Simulation summary

## ordered Mg0.2Cd0.8S0.2Se0.8 in Imm2, (100) face, d_slab = 8.5 Å
PBE+D3 results
electron affinity χ: 3.9 eV

## LaAu, film, in (110) orientation,, thickness ≈ 10 Å, Y substituted for the outermost La
PBEsol+SOC results
density of electronic states g(E) within roughly 0.2 eV on either side of the Fermi level: 0.811 states/eV per atom

## ordered Mg0.75Zn0.25Se in Pm-3m
PET-OMat-S (machine-learned potential) results
volume per atom: 21 Å³ per atom

## SnGeSi in P3m1, point defect Tl(Sn) (next to 4 Ge), on 1 of 8 sublattice sites
DFT-LDA results
density of electronic states g(E) within roughly 0.4 eV on either side of the Fermi level: 0.146 states/eV per atom